Computed values

Hg₅Al₂I₂Cl₆ in P1̄
functional: r²SCAN+D4
computed bandgap energy: 1.3 eV

beryllium bromide (BeBr₂) in Ibam
functional: HSE
computed bandgap energy: 6.5 eV